{"compound": "CuCl(110) surface", "system": "reaction Cu* + Cl* + CNCH3(g) → Cu vacancy + CuCl(CNCH3)(g) at a top Cu atom (originally bonded to 3 Cl), cell area 1.60 nm²", "method": "ωB97M-V//r2SCAN+rVV10", "remark": "not checked against measurements; the whole slab distorted, so it may not be the real surface", "ΔE_overall per atom removed [eV]": 0.62}